DFT results

Within r²SCAN, Ba2GeSe4 (space group Ama2, #40) (-0.8% equibiaxial strain in (001)) is found to have a lattice constant a of 10.63 Å, a lattice parameter b of 10.98 Å, a lattice parameter c of 7.817 Å, a D_calc of 4.828 g/cm3, a mean NN distance of 2.593 Å and a minimum first-shell distance around Ba of 3.138 Å. Within r²SCAN, ordered Sn0.75Ge0.25O2 (space group P-4m2, #115) (+2% equibiaxial strain in (110)) is found to have a lattice constant a of 3.928 Å, a lattice parameter c of 10.14 Å, a D_calc of 5.910 g/cm3, a mean NN distance of 1.988 Å, a minimum first-shell distance around Sn of 2.038 Å and a first-shell Sn bond distance (max.) of 2.121 Å. Within r²SCAN, B2NP (space group P-4m2) is found to have a lattice constant a of 2.904 Å, a lattice parameter c of 8.170 Å, a D_calc of 3.210 g/cm3 and a mean NN distance of 1.751 Å. CsLiCu2Br4 (cesium lithium copper bromide) (space group I222, #23) was studied in HSE, where its lattice constant a equals 6.746 Å, its lattice parameter b equals 8.666 Å, its lattice parameter c equals 9.330 Å, its D_calc equals 3.571 g/cm3, its mean NN distance equals 2.496 Å and its average nearest-neighbor distance around Cu (CN = 3) equals 2.414 Å. In3NAs2 (space group P3m1, #156) was studied in GGA-PBEsol, where its lattice constant a equals 4.026 Å, its lattice parameter c equals 10.08 Å, its D_calc equals 5.965 g/cm3, its mean NN distance equals 2.397 Å, its minimum first-shell distance around As equals 2.559 Å and its first-shell As bond distance (max.) equals 2.644 Å. Within rVV10, alpha-oxygen (O) (at 4.5 GPa) is found to have a lattice constant a of 3.760 Å, a lattice parameter b of 4.752 Å, a lattice parameter c of 3.026 Å and a D_calc of 2.113 g/cm3. Experimentally, O2 (α, C2/m) at ambient pressure has a density of 1538 kg/m³. Within r²SCAN, ordered Cd0.8Hg0.2Te (space group I-4m2, #119) is found to have a lattice constant a of 4.648 Å, a lattice parameter c of 32.70 Å, a D_calc of 6.058 g/cm3 and a mean NN distance of 2.840 Å. Hg5CdS4Te2 (space group P3m1, #156) (+1% axial strain in the [11-20] direction) was studied in r²SCAN, where its lattice constant a equals 4.330 Å, its lattice parameter c equals 21.24 Å, its D_calc equals 7.159 g/cm3, its mean NN distance equals 2.626 Å, its minimum first-shell distance around Hg equals 2.548 Å and its first-shell Hg bond distance (max.) equals 2.853 Å. TaTiMo10 (space group P-1) was studied in r²SCAN, where its lattice constant a equals 5.244 Å, its lattice parameter b equals 5.246 Å, its lattice parameter c equals 7.055 Å, its D_calc equals 10.41 g/cm3, its mean NN distance equals 2.714 Å and its minimum first-shell distance around Mo equals 2.696 Å. Within r²SCAN, ScKSeTe (space group R3m, #160) is found to have a lattice constant a of 4.142 Å, a lattice parameter c of 23.60 Å, a D_calc of 4.130 g/cm3, a mean NN distance of 2.942 Å and an average nearest-neighbor distance around Se (CN = 3) of 2.774 Å. Zn2Cd2S3Se (space group Pmm2, #25) was studied in r²SCAN, where its lattice constant a equals 3.993 Å, its lattice parameter b equals 4.018 Å, its lattice parameter c equals 11.52 Å, its D_calc equals 4.766 g/cm3 and its mean NN distance equals 2.417 Å. Within r²SCAN, MgSrBaB2S6 (space group Cm, #8) (-1% equibiaxial strain in (100)) is found to have a lattice constant a of 11.31 Å, a lattice parameter b of 6.340 Å, a lattice parameter c of 7.502 Å, a D_calc of 3.231 g/cm3, a mean NN distance of 2.114 Å and a minimum first-shell distance around B of 1.799 Å.